First-principles data

| formula | symmetry | system | functional | remark | result | experiment |
|---|---|---|---|---|---|---|
| In6TeS2Se3 | - | Cl substituting for Se (site 1 of 3) in a sheet, 16.7% Cl | hybrid DFT (HSE06) | - | theoretical width of the largest electronic gap close to E_F 1.822 eV; theoretical E_LUMO − E_HOMO 0.000 eV | - |
| chromium cobalt germanide (Cr₂CoGe) | F4̄3m | - | SOGGA | doubtful | near-Fermi-level density of states (DOS, window half-width ≈ 0.4 eV) 0.956 states/eV per atom; spin polarisation of the electronic states near the Fermi level 67.45 %; maximum site-projected spin moment 1.631 μB | - |
| Zr3C2 | R-3m | (11-20) surface, 9.9 Å film | r2SCAN+SOC | - | surface energy σ 2.66 J m-2 | - |
| NiZr₂AsP | P6₃/mmc | - | DFT-PBEsol | without LO-TO splitting | top zone-centre optical mode 418 cm⁻¹ | - |
| strontium copper chromium sulfide (SrCuCrS₃) | P2₁/m | neutral Sr monovacancy, 24-site supercell | SOGGA | doubtful: the moment doesn't fit the electron count, so bands are partly filled on this k-mesh | total spin magnetic moment of the cell 10.67 μB; maximum site-projected spin moment 2.843 μB | - |
| lead tin mercury telluride (PbSn₂HgTe₄) | P2/m | In substituting for Sn (site 2 of 2), x_In = 12.5% | hybrid DFT (HSE06) | - | near-Fermi-level density of states (DOS, window half-width ≈ 0.4 eV) 0.249 states/eV per atom | - |
| cesium arsenide (Cs₂As₃) | Fmmm | Sn substituting for As (site 2 of 2), 1-in-18 replacement | DFT (r2SCAN) | - | substitution energy 0.70 eV | - |
| SrLa2S2F4 | I4/mmm | Bi substituting for S, 1 in 8 | MACE-MPA-0 (machine-learned potential) | - | substitution energy 4.48 eV | - |
| La2Se2HF | P-6m2 | neutral La vacancy (next to 3 F), 24-atom cell | hybrid DFT (HSE06) | doubtful | total spin magnetic moment of the cell 3 μB; maximum site-projected spin moment 0.335 μB | - |
| nickel aluminum telluride (Ni₆AlTe₂) | Cm | neutral Te monovacancy (8-fold site), 36-site supercell, all Δμ = 0 relative to the elemental phases | hybrid DFT (HSE06) | doubtful: it includes the strain energy of another functional's geometry | E_form 3.19 eV | - |
| iron arsenide (Fe₃As) | P6₃/mmc | - | r2SCAN+rVV10 | - | near-Fermi-level density of states (DOS, window half-width ≈ 0.2 eV) 0.484 states/eV per atom; spin polarisation of the electronic states near the Fermi level -32.31 %; maximum site-projected spin moment 2.805 μB | - |
| MgSc5Se6 | C2/m | neutral Se interstitial, 36-atom cell | r2SCAN+rVV10 | - | near-Fermi-level density of states (DOS, window half-width ≈ 0.4 eV) 0.465 states/eV per atom | - |
| mercury zinc sulfide (HgZnS₂) | Cm | (010) facet, slab thickness = 7.9 Å | GAM | - | valence band maximum below the vacuum level 5.94 eV | - |
| copper chromium sulfide (Cu₂CrS₄) | I4̄2m | - | rVV10 | - | lowest q = 0 optical phonon frequency ν_opt (minus sign if imaginary) 90.22 cm⁻¹ | - |
| intermetallic LaTa₂Ru₃ (110) | P4/mmm | slab thickness = 6.6 Å | HSEsol+SOC | doubtful: it includes the strain energy of another functional's geometry | surface energy σ 2.38 J m-2 | - |
| intermetallic SrMgPdAg | R3m | - | DFT (r2SCAN) | - | near-Fermi-level density of states (DOS, window half-width ≈ 0.4 eV) 0.363 states/eV per atom | - |
| IrRh2Co4 | C2/m | (100) surface, 8.5 Å film | DFT-PBEsol | - | surface energy σ 2.66 J m-2 | - |
| Y10Ga3Sb3 | P-62m | neutral Ga interstitial, 32-atom cell, from the pure elements | DFT (r2SCAN) | - | E_form -0.14 eV | - |
| ZnVO3 | P-1 | (001) surface, 19.9 Å film | hybrid DFT (HSE06) | - | valence band maximum below the vacuum level 6.63 eV | - |
| zirconium titanium oxide (ZrTiO₄) | P4/nbm | - | DFT (r2SCAN) | - | density ρ 5.320 g/cc; avg. NN distance r_NN 1.923 Å; unit-cell parameter a 5.094 Å; c lattice constant 4.886 Å; mean Zr–neighbor distance (8 nearest neighbors) 2.202 Å | ZrTiO4 (orthorhombic, Pbcn): density = 5.15 g/cm³ (theoretical density from unit cell) |
| intermetallic RhPt₂Ni₂Al₅ | - | (110)-oriented film, ≈8-Å-thick layer with the outermost Pt substituted by Ag, indices in the ordered crystal's lattice basis | hybrid DFT (HSE06) | - | near-Fermi-level density of states (DOS, window half-width ≈ 0.2 eV) 0.319 states/eV per atom | - |
| CaMo6S8 | R-3 | I substituting for S (next to 1 Ca and 3 Mo), 12.5% I | vdW-DF-cx | - | near-Fermi-level density of states (DOS, window half-width ≈ 0.4 eV) 0.422 states/eV per atom | - |
| barium nickel oxide (Ba₆Ni₅O₁₅) | R32 | Au substituting for Ni (site 2 of 3), 1-in-5 replacement | PBE0 | - | theoretical E_LUMO − E_HOMO 2.399 eV; total spin magnetic moment of the cell 3 μB; maximum site-projected spin moment 1.692 μB | - |
| moncheite (PtTe₂) | - | Ga substituting for Pt, 1-in-9 replacement | DFT (r2SCAN) | - | near-Fermi-level density of states (DOS, window half-width ≈ 0.4 eV) 0.342 states/eV per atom | - |